DFT results

Zr2Ta2NbFe (space group C2/m, no. 12)
functional: r2SCAN
Nb–neighbour distance averaged over the 12 closest atoms: 2.941 Å
Ta–neighbour distance averaged over the 12 closest atoms: 2.941 Å